DFT results

Formula & System & Theory & Remark & (+2/+1) charge transition level above the VBM of 4H-SiC [eV] & (+1/0) charge transition level above the VBM of 4H-SiC [eV] & (0/-1) charge transition level above the VBM of 4H-SiC [eV] \\
\hline
vacant C site near the interface of SiO2 on 4H-SiC(11-20) & on the 4H-SiC side, 2.3 Å from interface 1, site with 4 Si nearest neighbors & HISS & one site in one model; the carrier is trapped on other atoms nearby; involves a charge that breaks a bond of the interface's own; the same calculation in HSE06 missed its lab check & 0.28 & 1.70 & 2.67 \\